First-principles data

At the rev-vdW-DF2//r2SCAN+rVV10 level, the etch step (*O)3SiF + H2O(g) → (*O)2SiF(OH) + *OH (H2O breaking the Si-O back bond) on F-terminated α-cristobalite SiO2(101) (4.9 F nm⁻²) (lateral cell size: 1.63 nm²) (remark: r2SCAN+rVV10 missed its lab check on barriers) shows an E(TS) − E(adsorbed reactants) of 1.20 eV, a ΔE_TS vs. isolated reactants of 0.92 eV, a reverse barrier height of 0.50 eV and an effective barrier (largest energy rise from an earlier to a later state along the pathway) of 1.20 eV. According to RPBE//r2SCAN+rVV10, the reaction AsH3(g) → AsH2* + H* (dissociative adsorption) at two bonded surface atoms (bare Si and bare Si) on otherwise H-terminated Si(110) (1.25 nm² simulation cell) (remark: r2SCAN+rVV10 missed its lab check on barriers) has a surface reaction barrier from the adsorbed reactant, E_act of 0.44 eV, an energy of the transition state above the separated reactants of 0.25 eV and an activation energy of the reverse reaction of 2.08 eV. According to ωB97M-V//r2SCAN+rVV10, the etch step (*N)2(*NH)SiF + H2(g) → (*N)2SiHF···*NH2 (H2 adding across the Si-N back bond (to *NH)) on β-Si3N4(0001) with surface densities of 6.0 NH2/nm² and 6.0 NH/nm² (in-plane supercell area: 1.50 nm2) (remark: r2SCAN+rVV10 missed its lab check on barriers) has a forward activation barrier starting from the adsorbed reactant of 2.79 eV, a ΔE_TS (relative to the separated reactants) of 2.75 eV and an activation energy of the reverse reaction of 0.96 eV. At the rev-vdW-DF2//r2SCAN+rVV10 level, the reaction GeH3* → GeH2* + H* (decomposition of an adsorbed fragment; the group's H moves to a surface Si atom that is two bonds from its site, and its Ge atom bonds to a surface Si atom that is three or more bonds from its site) at the two atoms of one dimer (Si-GeH3 and Si-H) on otherwise clean silicon (001) surface with 2×1 periodicity and a single germanium atom immediately below the reaction site (2.36 nm² simulation cell) (remark: r2SCAN+rVV10 missed its lab check on barriers; a lower path may exist; other bonds change too; the saddle covers only part of the step; the saddle may be that of another motion) shows an E_act of 1.02 eV. According to optB88-vdW//r2SCAN+rVV10, the reaction O-H* + Ru(EtCp)(NC4H4) → O-Ru(NC4H4)* + EtCpH (Ru(EtCp)(NC4H4) = (ethylcyclopentadienyl)(pyrrolyl)ruthenium) on amorphous HfO2 surface with an OH density of 6.7 nm⁻² (1.19 nm² periodic slab model) (remark: r2SCAN+rVV10 missed its lab check on barriers; one patch of a glass that a learned potential made) has an E_TS − E_IS, with the adsorbed state as initial state (IS) of 2.27 eV and a saddle-point energy relative to the isolated reactants of 0.30 eV.